Computed values

Task: estimate the DFT-HSE06 result for a Ga substitutional on Ti (Ga_Ti) in ordered PbZr0.5Ti0.5O3 [R3m] (substitution level 1/4) (remark: doubtful: it includes the strain energy of another functional's geometry).
Answer: substitution energy E_sub 6.57 eV

Task: estimate the DFT-HSE06 result for Al substituting for Zn in Ba3Au2Zn2P4 [P-3m1] (1 in 8).
Answer: substitution energy E_sub 0.11 eV

Q: What does DFT-PBEsol give for an As substitutional on Si (As_Si) in CoNi3Si8 [Fmmm] (substitution level 1/16)?
A: The substitution energy E_sub is 1.09 eV.

Q: What does DFT-PBEsol give for a Ca substitutional on Mg (Ca_Mg) in MgAs2 [I4122] (substitution level 1/8)?
A: The substitution energy E_sub is -0.67 eV.

Q: What does DFT-r2SCAN give for a Cd substitutional on Au (Cd_Au) in LiAuP2 [C2/m] (substitution level 1/12) (remark: doubtful)?
A: The substitution energy E_sub is 0.76 eV.

Task: estimate the DFT-HSE06 result for a Sn substitutional on Bi (Sn_Bi) in SrCuBi [P-6m2] (substitution level 1/8).
Answer: substitution energy E_sub 0.60 eV

Q: What does PET-OMat-S (machine-learned potential) give for an As substitutional on S (As_S) (site 4 of 5) in Cd4Hg3S5Se2 [Cm] (substitution level 1/15)?
A: The substitution energy E_sub is 1.22 eV.

Q: What does MACE-MPA-0 (machine-learned potential) give for an As substitutional on Ge (As_Ge) in CdGeP2 chalcopyrite (substitution level 1/8)?
A: The substitution energy E_sub is 0.75 eV.

Q: What does DFT-r2SCAN give for Sb substituting for P (next to 1 Al, 2 Ga and 1 In) in InGa4Al3P8 [P-42m] (1 in 16)?
A: The substitution energy E_sub is 1.17 eV.

Task: estimate the DFT-r2SCAN result for a Sb substitutional on Se (Sb_Se) (next to 1 Pt and 2 Ti) in TiPtS2Se2 [Pm] (substitution level 1/8) (remark: doubtful: it includes the strain energy of another functional's geometry).
Answer: substitution energy E_sub 1.24 eV

Q: What does DFT-HSE06 give for a Ga substitutional on Zn (Ga_Zn) in Sr4Zn [I4/mmm] (substitution level 1/5)?
A: The substitution energy E_sub is -0.50 eV.

Q: What does DFT-HSE06 give for a Fe substitutional on Rh (Fe_Rh) in Ru5Rh2Al7 [P2/m] (substitution level 1/4) (remark: doubtful: it includes the strain energy of another functional's geometry)?
A: The substitution energy E_sub is 1.37 eV.

Q: What does DFT-PBEsol give for a Cl substitutional on S (Cl_S) (site 4 of 4) in ordered In1.5Ga0.5S2Te [Cm] (substitution level 1/12)?
A: The substitution energy E_sub is -0.14 eV.

Q: What does mBEEF give for a Sr substitutional on Mg (Sr_Mg) in wurtzite MgTe [P63mc] (substitution level 1/24) (remark: doubtful: it includes the strain energy of another functional's geometry)?
A: The substitution energy E_sub is -0.98 eV.

Task: estimate the MACE-MPA-0 (machine-learned potential) result for an O substitutional on N (O_N) (site 2 of 3) in Hf4Zr2CN5 [C2/m] (substitution level 1/15).
Answer: substitution energy E_sub -1.51 eV

Task: estimate the r²SCAN+D3(BJ) result for a Li substitutional on Hg (Li_Hg) (site 2 of 2) in ordered Cd0.5Hg0.5Te [P3m1] (substitution level 1/8).
Answer: substitution energy E_sub -1.03 eV